Simulation summary

formula & space group & case & functional & remark & result \\
\hline
CsCl-type CoSi & Pm-3m & - & MS-B86bl & - & density of states within about 0.4 eV of the Fermi level 0.523 states/eV per atom; spin polarisation near the Fermi level -62.81 %; largest spin moment on one atom 0.917 μB \\
monoclinic NbVC & C2/m & (0 1 0)-oriented surface, 9.0 Å thin film & HISS & doubtful: it includes the strain energy of another functional's geometry & surface energy 3.3 J/m2 \\